crystal; system; method; remark; log10 of the rate per molecule in s⁻¹ under 100 Pa of the co-reactant (200 °C); log10 of the rate per molecule in s⁻¹ under 100 Pa of the co-reactant (300 °C); log10 of the rate per molecule in s⁻¹ under 100 Pa of the co-reactant (400 °C)
gas-phase reaction ZrI4 + NH3 → ZrI3(NH2) + HI; -; transition-state theory on CCSD(T)//PBE0-D3(BJ); "not checked against measurements; the barrier from the reactants' complex may be much higher"; -5.4; -3.8; -2.7
the gas-phase reaction BF3 + H2O → BF2(OH) + HF; -; transition-state theory on ωB97M-V//PBE0-D3(BJ); "not checked against measurements; the barrier from the reactants' complex may be much higher"; -4.2; -2.9; -2.0
gas-phase reaction Sn(dmap)2 + H2O → Sn(OH)(dmap) + Hdmap; dmap: 1-dimethylamino-2-propoxo; transition-state theory on r²SCAN-D4//PBE0-D3(BJ); "not checked against measurements; the saddle lies below the separated products; the barrier from the reactants' complex may be much higher"; -0.8; -0.2; 0.1
gas-phase reaction Ti(NMe2)4 + H2 → TiH(NMe2)3 + HNMe2; -; transition-state theory on ωB97M-V//PBE0-D3(BJ); not checked against measurements; -9.7; -7.4; -5.8
gas-phase reaction Rh(MeCp)(C2H4)2 + NH3 → Rh(NH2)(C2H4)2 + MeCpH; -; transition-state theory on PBE0-D3(BJ); "not checked against measurements; the saddle lies below the separated products; the barrier from the reactants' complex may be much higher"; -15.5; -12.5; -10.3
gas-phase reaction NiCl2 + SiH4 → NiHCl + SiH3Cl; -; transition-state theory on r²SCAN-D4//PBE0-D3(BJ); "not checked against measurements; the saddle lies below the separated products; the program warned about an electronic state; oxidative addition wasn't searched"; -0.7; 0.2; 0.9
gas-phase reaction Ru(thd)2(CO)2 + NH3 → Ru(NH2)(thd)(CO)2 + Hthd; thd: 2,2,6,6-tetramethyl-3,5-heptanedionato; transition-state theory on PBE0-D3(BJ); "not checked against measurements; the barrier from the reactants' complex may be much higher"; -12.9; -10.3; -8.4
gas-phase reaction AlEt3 + NH3 → AlEt2(NH2) + C2H6; -; transition-state theory on CCSD(T)//PBE0-D3(BJ); "not checked against measurements; the barrier from the reactants' complex may be much higher"; 0.5; 0.9; 1.2
gas-phase reaction RuCp(allyl)(CO) + H2 → RuCpH(CO) + propene; -; transition-state theory on ωB97M-V//PBE0-D3(BJ); "not checked against measurements; oxidative addition wasn't searched"; -16.5; -12.8; -10.2
gas-phase reaction OsCp2 + H2O → OsCp(OH) + CpH; -; transition-state theory on r²SCAN-D4//PBE0-D3(BJ); "not checked against measurements; the saddle lies below the separated products; the barrier from the reactants' complex may be much higher"; -16.8; -13.2; -10.7
gas-phase reaction WF4 + SiH4 → WHF3 + SiH3F; -; transition-state theory on r²SCAN-D4//PBE0-D3(BJ); "not checked against measurements; the products need a change of spin; oxidative addition wasn't searched"; -1.9; -1.1; -0.5
gas-phase reaction Sn(acac)2 + H2O → Sn(OH)(acac) + Hacac; acac: acetylacetonato; transition-state theory on ωB97M-V//PBE0-D3(BJ); "not checked against measurements; the barrier from the reactants' complex may be much higher"; -4.7; -3.5; -2.6